DFT results

Calculations on ScInW2O8 (space group P-3m1) (at 2 GPa) with HSE yield a calculated band gap of 3.91 eV.